a single Zn adatom on Ir(111) / r2SCAN+rVV10 (remark: this method missed its lab check on barriers) / activation energy for adatom hopping along the easiest direction: 0.143 eV
one chromium atom adsorbed on a 1T-phase HfS2 monolayer / rev-vdW-DF2 (remark: the same calculation in r2SCAN+rVV10 missed its lab check on barriers; a closer site of lower spin may have been missed) / activation energy for adatom hopping along the easiest direction: 0.644 eV
W₁ on 1.5% biaxially strained (tensile) monolayer WSe2 / r2SCAN+rVV10 (remark: this method missed its lab check on barriers; the adatom is metastable, as it's lower once it enters or rearranges the surface) / activation energy for adatom hopping along the easiest direction: 0.292 eV
Ni/Ag(100) (single adatom) / RPBE (remark: the same calculation in r2SCAN+rVV10 missed its lab check on barriers) / activation energy for adatom hopping along the easiest direction: 0.757 eV / adatom–substrate atom exchange barrier: 0.317 eV
Ta/Os(0001) (single adatom) / DFT (PBEsol) (remark: the same calculation in r2SCAN+rVV10 missed its lab check on barriers) / activation energy for adatom hopping along the easiest direction: 0.585 eV
adsorbed Pt monomer on compressively strained W(110) (1.5%, biaxial) / r2SCAN+rVV10 (remark: not checked against measurements) / activation energy for adatom hopping along the easiest direction: 0.677 eV
a single C adatom on Zn(0001) / DFT (PBEsol) (remark: the same calculation in r2SCAN+rVV10 missed its lab check on barriers; the adatom is partly embedded, or the surface buckles under it) / activation energy for adatom hopping along the easiest direction: 0.475 eV
single adsorbed Al atom on Al(111) surface-alloyed with W to 25% of the top layer / DFT (PBEsol) (remark: not checked against measurements; the added element's arrangement is assumed) / activation energy for adatom hopping along the easiest direction: 0.669 eV / adatom–substrate atom exchange barrier: 0.043 eV